Calculated properties

r2SCAN on HSE06 geometries predicts that an In–vacancy defect pair (In(Hf)–Va(O)) in m-HfO₂ (charge -2, spin 1/2, on the O site with 3 Hf at a mean 2.08 Å, about C1 symmetry, nucleus: Hf with 7 O at 2.05 to 2.23 Å, 3.42 Å from the atom with the most spin) (remark: hardly checked against measurements for such a metal; the orbital term is left out, and may be large; the isotropic part lacks core polarization) has an isotropic hyperfine coupling constant of ¹⁷⁷Hf of 20.5 MHz and a dipolar ¹⁷⁷Hf hyperfine coupling constant T (A∥ = a_iso + 2T) of -0.67 MHz.